According to GFN1-xTB (tight binding), ordered Al0.5Ga0.5P0.5As0.5 [C2, #5] has a V/N of 22.2 Å³/atom. According to DFT (LDA), arsenic(V) fluoride [I4/m, #87] has a calculated lowest direct bandgap of 3.603 eV. At the EAM (force field) level, TiWAl6 [C2/m] (remark: doubtful: it relaxed to a cell whose proportions differ from the given one's by over 8%) shows a K0 of 81 GPa. At the DFT-PBE level, cubic zirconium oxide sulfide (remark: doubtful: it includes the strain energy of another functional's geometry) shows an E_form of -2.49 eV per atom.